Formula, Space group, System, Theory, Remark, Result
LiV2Br8, No. 12, -, hybrid DFT (HSE06), -, sizes of the largest moments within atomic spheres (V) 1.75 μB
YNb3S6, No. 193, conduction-band electrons, HSE06+SOC, -, Seebeck coefficient at 300 K (doping 1e+21 per cm³) -37 μV/K
Cs6VP4, No. 186, -, DFT (r2SCAN), -, mean field temperature 128 K; Curie Weiss temperature 27 K
GdCu2ScO2Se2, P4mm, -, r2SCAN+SOC, -, magnetic anisotropy constant 0.16 MJ/m³; magnetic anisotropy energy 0.13 meV per magnetic atom
Ba6NiPd, No. 163, -, DFT (r2SCAN), -, quadrupole coupling size (Ni) 2.62 MHz; highest NQR line (Ni) 1.31 MHz
Li2HfO3, No. 15, Al-on-Hf substitution, r2SCAN with HSE06 band edges, -, transition level above valence band (0/-1) 1.45 eV; transition level below conduction band (0/-1) 4.57 eV
HgGa4Sb4Te, No. 160, "O-on-Sb substitution, Wyckoff position 3a (0, 0, 0.05)", hybrid DFT (HSE06), -, transition level above valence band (+1/-1) 0.24 eV; transition level below conduction band (+1/-1) 0.33 eV
ScCoGa, No. 194, -, r2SCAN+SOC, -, "orbital moments (spins along c, Ga) 0.001 μB; orbital moments (spins along [120], Sc) -0.007 μB; orbital moments (spins along [120], Ga) 0.002 μB"
Rb2Pd3Se4, Fddd, interstitial H, DD-RSH-CAM, -, transition level above valence band (+1/0) 1.23 eV; transition level below conduction band (+1/0) 0.83 eV
Ag9O2F14, No. 1, -, r2SCAN+rVV10, -, "electrons per atom (filled shells, Ag 4d) 9.3; band centre from the valence band top (filled shells, Ag 4d) -2.71 eV; electrons per atom (filled shells, O 2p) 4.9; band centre from the valence band top (filled shells, O 2p) -3.81 eV; electrons per atom (filled shells, F 2p) 5.6; band centre from the valence band top (filled shells, F 2p) -3.75 eV"
KF5, No. 2, -, DFT (r2SCAN), -, electron density of states mass 14 m_e; effective density of conduction states at 300 K 1.3e+21 per cm³; distance to the next conduction band 0.08 eV; hole mass 2.2 m_e; hole density of states mass 12 m_e; effective density of valence states at 300 K 1.1e+21 per cm³
weberite-type Y3TaO7, No. 20, "native Ta interstitial, in the growth environment that most promotes this defect", r2SCAN with HSE06 band edges, -, formation energy with Fermi level in mid gap -0.98 eV
Ba2MgIr, No. 160, -, r2SCAN+rVV10, -, plasma frequency 1.10 eV; rms Fermi velocity 1.95 ×10⁵ m/s; resistivity times mean free path 92.6 ×10⁻¹⁶ Ω m²; lowest plasma frequency 0.27 eV; highest plasma frequency 1.33 eV; resistivity times mean free path along best axis 63.6 ×10⁻¹⁶ Ω m²
Sc2IrAl, No. 123, -, DFT (r2SCAN), -, field gradient Vzz (Ir) -9.30 ×10²¹ V/m²; field gradient's asymmetry (Ir) 0.00
K2ZrGe2O7, No. 15, Nb-on-Zr substitution, r2SCAN with HSE06 band edges, -, emission width at 300 K (hole capture at charge 0) 0.70 eV
CaAuAl, Pnma, -, DFT (r2SCAN), -, field gradient Vzz (Au) 23.6 ×10²¹ V/m²; field gradient's asymmetry (Au) 0.27
amorphous Al0.7Ga0.3O1.5 on 1L WSe2, -, -, r2SCAN with hybrid band edges, a learned potential made the glass; this method failed its lab check, electron barrier 0.235 eV
YO(NO3), No. 54, 300 K, r2SCAN+rVV10, -, median speed (heat carriers along the best direction) 2.4 km/s; median lifetime (heat carriers along the best direction) 2.3 ps
baddeleyite-type NbON, P21/c, "C on N's site, in equilibrium with the phases into which the crystal would decompose", r2SCAN with HSE06 band edges, further charges may be stable, formation energy with Fermi level at valence band top (charge +2) 0.19 eV
KH3PO3F, No. 14, -, DFT (r2SCAN), -, rms displacement along one axis at 298 K (K) 0.161 Å; rms displacement along one axis at 298 K (H) 0.207 Å; rms displacement along one axis at 298 K (P) 0.149 Å; rms displacement along one axis at 298 K (O) 0.172 Å; rms displacement along one axis at 298 K (F) 0.209 Å
ThFe2Si2, No. 139, -, DFT (r2SCAN), "With all its spins parallel, the crystal lies 43 meV per spin above this order in r2SCAN, which is far less than in the model. So its spins don't follow the model, and none of these values can be relied on", slowest magnon speed 38 km/s
Ni4Pd5, No. 139, -, DFT (r2SCAN), -, field gradient Vzz (Ni) 3.10 ×10²¹ V/m²; field gradient's asymmetry (Ni) 0.97; quadrupole coupling size (Ni) 12.1 MHz; highest NQR line (Ni) 6.96 MHz
Li3SrOsN3, No. 148, 189Os Mössbauer spectroscopy, DFT (r2SCAN), -, quadrupole coupling (Os) 4.65 mm/s; field gradient Vzz (Os) 6.52 ×10²¹ V/m²; field gradient's asymmetry (Os) 0.06
K2TlVTe4, No. 121, -, r2SCAN+rVV10 shifted to the HSE06 gap, -, direct absorption at 589 nm 21 per μm
vertical PbBi2Te4/HfS3 heterostructure of monolayers, -, -, r2SCAN+rVV10, -, interface dipole 0.031 eV
AgZn2GaO4, No. 121, "Mg-on-Ga substitution, host decomposition products as atomic reservoirs", r2SCAN with HSE06 band edges, further charges may be stable, formation energy with Fermi level in mid gap 1.23 eV
C9H11MnN9O2, No. 15, -, r2SCAN+SOC, -, magnetic anisotropy constant 0.023 MJ/m³; magnetic anisotropy energy 0.044 meV per magnetic atom
monoclinic HfO2, P21/c, W on Hf's site next to interstitial O, hybrid DFT (HSE06), -, metastable transition level above valence band (+4/+3) 0.63 eV; metastable transition level below conduction band (+4/+3) 5.09 eV; metastable transition level above valence band (+1/0) 1.44 eV; metastable transition level below conduction band (+1/0) 4.28 eV
Ba2VN3, No. 64, vacancy on the vanadium sublattice, r2SCAN with HSE06 band edges, further charges may be stable, zero phonon line (hole capture at charge -1) 1.57 eV; relaxation energy (hole capture at charge -1) 0.71 eV; emission peak if radiative (hole capture at charge -1) 0.86 eV; emission width at 300 K (hole capture at charge -1) 0.59 eV
PbTiO4, No. 109, conduction-band electrons, HSE06+SOC, -, Seebeck coefficient at 300 K (doping 1e+18 per cm³) -359 μV/K; Seebeck coefficient at 300 K (doping 1e+19 per cm³) -178 μV/K; Seebeck coefficient at 300 K (doping 1e+20 per cm³) -89 μV/K; Seebeck coefficient at 300 K (doping 1e+21 per cm³) -32 μV/K
Zn2GaCr3Se8, No. 166, -, r2SCAN+SOC, -, "orbital moments (spins along c, Cr) -0.002 μB; orbital moments (spins along a, Cr) -0.002 μB"
Cr2IrB2, No. 71, -, DFT (r2SCAN), -, field gradient Vzz (Ir) -17.1 ×10²¹ V/m²; field gradient's asymmetry (Ir) 0.72